Calculated properties

| crystal | symmetry | functional | result |
|---|---|---|---|
| Na2YBiS4 (sodium yttrium bismuth sulfide) | P2/m | r²SCAN | effective electron mass in the b direction 0.23 m0; electron mass 2° off the a-axis 0.47 m0; electron effective mass me* at 2° from the (001) normal 3.3 m0 |
| Sr2Cu3O5 (strontium copper oxide) | Cmmm | r2SCAN shifted to the HSE06 gap | long-wavelength limit of the optical refractive index n∞ 2.38; optical dielectric constant 5.65; index of refraction at 589 nm 2.62; birefringence Δn at long wavelengths 0.899; birefringence at 589 nm 1.252; Abbe no. 6.1 |
| intermetallic Fe2Ni5Rh4 | C2/m | r²SCAN | resistivity–mean free path product along the worst axis 14.3 ×10⁻¹⁶ Ω m²; current spin polarization 52 % |
| MnSnI4 | C2/m | r2SCAN+U+rVV10 | mh* (DOS) 0.75 m0; NV (300 K) 1.6e+19 cm⁻³; energy separation to the next valence band of the same spin 0.33 eV |